First-principles data

amorphous Ga<sub>2</sub>O<sub>3</sub>, O atom (bonded to 3 Ga at 1.83 to 1.89 Å), pristine structure from quench run 2
functional: HSE06 on r²SCAN geometries
remark: such values missed their lab check; a learned potential made the glass
quadrupole coupling C_Q of ¹⁷O: 6.09 MHz